In2O3 (Ia-3) with Ge on 3.12% of the In sites (9.5×10²⁰ cm⁻³), periodic array of neutral dopants, site beside 6 O, at the undoped r2SCAN lattice, site symmetry -3, no spin-orbit coupling
functional: r2SCAN
remark: the same calculation in HSE06 missed its lab check; another form is close in energy, and other methods may prefer it
BM shift (undoped host, RBA, same electron density n): 1.221 eV
m*_opt (undoped host, rigid bands, same electron concentration): 0.389 m0
unscreened plasma frequency ħω_p (rigid-band model of the undoped host, same electron density): 1.84 eV

amorphous In-Ga-Zn oxide (In:Ga:Zn = 4:2:3), O atom (neighbours In at 2.01 Å (which has 5 O), In at 2.12 Å (6 O), In at 2.20 Å (5 O); 2.64 Å from the defect) at an O vacancy holding one H (charge -1; as H on metal; the missing O was bonded to 2 In and 1 Ga; nearest metals In at 1.9 Å, In at 2.1 Å, Ga at 2.9 Å, In at 3.1 Å and Ga at 3.2 Å)
functional: r2SCAN
remark: such values missed their lab check; a learned potential made the glass; it may ionize in a larger cell; metals trap two of the electrons, and in HSE06 such forms are almost never as stable as charge +1; includes a lasting rearrangement of the glass
¹⁷O quadrupolar coupling constant C_Q: 5.49 MHz
quadrupole asymmetry parameter η: 0.52

P21/c monoclinic phase of Hf0.5Zr0.5O2 with La dopants at 6.25% of cation sites and charge-neutralizing O vacancies at 1.56% of sites, clamped to the polar phase's (111) plane at +2% biaxial strain, in its own lowest orientation, one quasi-random Hf15Zr15La2O63 cell
functional: r²SCAN+rVV10
Q_Bader(La), mean: 2.13 e
Q_Bader(Hf), mean: 2.71 e
Q_Bader(Zr), mean: 2.67 e
Q_Bader(O), mean: -1.35 e

the gas-phase reaction HfCl3(OMe) → HfCl2(OMe) + Cl
functional: a collision-limit estimate on ωB97M(2)//PBE0-D3(BJ)
remark: not checked against measurements
upper-bound log10 k(p→∞) at 200 °C, with k in s⁻¹: -38.2
upper-bound log10 k(p→∞) at 300 °C, with k in s⁻¹: -28.4
upper-bound log10 k(p→∞) at 400 °C, with k in s⁻¹: -21.5

TiO2(101) (anatase, initially bare) after HBr adsorption to a surface coverage of 1.7 per square nanometer, 1.16 nm² cell
functional: r²SCAN+rVV10
number of severed backbonds in the slab cell: 0.0

3C-SiC (F-43m) with Sn on 1.56% of the C sites (7.6×10²⁰ cm⁻³), periodic array of neutral dopants, at the undoped r2SCAN lattice, no spin-orbit coupling
functional: LAK on r²SCAN geometries
remark: not checked against measurements
calculated mean energy of the lowest impurity band in the gap (above the valence band edge): 0.75 eV
calculated bottom of the lowest impurity band in the gap (above the valence band edge): 0.57 eV
calculated top of the lowest impurity band in the gap (above the valence band edge): 1.23 eV
filling of the lowest impurity band in the gap: 100 %
share on Sn of the lowest impurity band in the gap: 35 %
share on Sn's neighbors of the lowest impurity band in the gap: 22 %

pristine TiN(100), reaction AlHMe2 → AlMe2* + H* (AlHMe2 = hydridodimethylaluminium), 1.16 nm² cell
functional: optB88-vdW//r²SCAN+rVV10
remark: not checked against measurements; a structure isn't fully relaxed
energy of the adsorbed products relative to the separated reactants: -0.85 eV

amorphous Si3N4, surface groups: 4.3 NH2/nm² + 4.3 NH/nm², PH3 adsorbed, 1.16 nm² cell
functional: rev-vdW-DF2//r²SCAN+rVV10
remark: not checked against measurements; one patch of a glass that a learned potential made; the slab has a lower form
adsorption energy of the intact molecule, negative when bound: -0.31 eV